- ScGa2N3 in Imm2, on the lattice of ScIn2N3: DD-RSH-CAM calculated smallest valence-to-conduction band gap at the same k-point 2.532 eV
- LaScO4 in Cm: HSE06 hybrid DFT Γ-point frequency of the computational cell's topmost phonon branch 936.8 1/cm